Calculated properties

α-Tb2S3 by the study of doping limits (r²SCAN, against HSE06's band edges) => p-type Fermi-level pinning energy above the valence-band maximum 0.05 eV, n-type pinning energy below the CBM -1.22 eV
TaHfSrNaO6 (space group P21) by hybrid DFT (HSE06) => volume per atom 12.8 Å^3/atom
Pa2U2Hf5P10 (space group P-1), (010) surface by DFT (r2SCAN) => γ_surf 1.29 J/m2
Cu3TmBa2O6 (space group P4/mmm) by DFT (r2SCAN) => E_form -2.15 eV/atom